First-principles data

When an O atom (bonded to 2 Ga and 1 Zn; 3.83 Å from the defect) at interstitial H (charge -1; as a hydroxyl; nearest metals Ga at 2.3 Å, Zn at 2.5 Å, Ga at 2.7 Å, Ga at 2.8 Å and Zn at 3.0 Å) in amorphous InGaZnO$_{4}$ with a low mass density of 4.75 g cm⁻³ is calculated with LAK on r2SCAN geometries (remark: such values missed their lab check; a learned potential made the glass; it may ionize in a larger cell; metals trap two of the electrons, and in HSE06 such forms are almost never as stable as charge +1; includes a lasting rearrangement of the glass), the C_Q(¹⁷O) is 5.08 MHz.